Within HSE12, Ga2Pd4Mg3 in No. 164 (biaxially strained by +2.4% in the (0001) plane) is found to have a DOS near EF (about ±0.2 eV) of 0.276 states/eV per atom and a mean in-plane normal stress in the tension-positive convention of 4.636 GPa.
Co3Ni3RuTi in No. 38 was studied in r²SCAN (remark: doubtful), where its formation energy from the elements equals -0.01 eV per atom.
POF in No. 92 was studied in HSE06, where its calculated Eg (direct) equals 3.728 eV.
Within r²SCAN, HfZrSiGe in No. 47 (lattice parameters set to ZrTiSiGe values) is found to have an average distance from each atom to its closest neighbor of 2.703 Å and an average nearest-neighbor distance at the 12-coordinate Hf site of 2.915 Å.
Within WC, MgHf3N4 in I4/mmm (+2.25% uniaxial strain along [001]) is found to have a calculated band gap of 0.00 eV.
Sn2CuNi8Pt in No. 156 was studied in HSE06, where its calculated band gap equals 0.00 eV.
Within PBEsol, LiCsGeF6 in No. 149 (remark: doubtful) is found to have a hole effective mass (harmonic mean over directions) of 3.316 m0.
Within PBEsol, Sc2YLa3O9 in No. 156 (remark: doubtful) is found to have a hole effective mass (harmonic mean over directions) of 6.216 m0.